First-principles data

gaseous In(hmds), name: (bis(trimethylsilyl)amido)indium | binary-encounter-Bethe (BEB) theory on G0W0 levels//ωB97X-D3(BJ) (remark: not checked against measurements) | electron impact energy at maximum σ_ion: 69 eV
gaseous AlH3(NCMe), name: (acetonitrile)trihydridoaluminium | binary-encounter-Bethe (BEB) theory on G0W0 levels//ωB97X-D3(BJ) (remark: not checked against measurements) | electron impact energy at maximum σ_ion: 66 eV
gaseous Mg(NHMe)(NEtMe), name: (ethylmethylamido)(methylamido)magnesium | binary-encounter-Bethe (BEB) theory on Hartree-Fock orbitals with an ωB97M-V threshold (remark: not checked against measurements) | electron impact energy at maximum σ_ion: 72 eV
gaseous AsOI2, name: diiodooxoarsenic | binary-encounter-Bethe (BEB) theory on G0W0 levels//ωB97X-D3(BJ) (remark: not checked against measurements) | electron impact energy at maximum σ_ion: 60 eV
gaseous ZnMe(tBu), name: (tert-butyl)(methyl)zinc | binary-encounter-Bethe (BEB) theory on G0W0 levels//ωB97X-D3(BJ) (remark: not checked against measurements) | electron impact energy at maximum σ_ion: 76 eV
gaseous Si(SiCl3)Cl2, name: dichloro(trichlorosilyl)silicon | binary-encounter-Bethe (BEB) theory on G0W0 levels//ωB97X-D3(BJ) (remark: not checked against measurements) | electron impact energy at maximum σ_ion: 66 eV
gaseous SbCl2(OSiMe3), name: dichloro(trimethylsiloxo)antimony | binary-encounter-Bethe (BEB) theory on G0W0 levels//ωB97X-D3(BJ) (remark: not checked against measurements) | electron impact energy at maximum σ_ion: 69 eV
gaseous SeH(OiPr), name: hydrido(isopropoxo)selenium | binary-encounter-Bethe (BEB) theory on G0W0 levels//ωB97X-D3(BJ) (remark: not checked against measurements) | electron impact energy at maximum σ_ion: 72 eV
gaseous Se(NHMe)2, name: bis(methylamido)selenium | binary-encounter-Bethe (BEB) theory on G0W0 levels//ωB97X-D3(BJ) (remark: not checked against measurements) | electron impact energy at maximum σ_ion: 70 eV
gaseous InH2I, name: dihydridoiodoindium | binary-encounter-Bethe (BEB) theory on G0W0 levels//ωB97X-D3(BJ) (remark: not checked against measurements) | electron impact energy at maximum σ_ion: 59 eV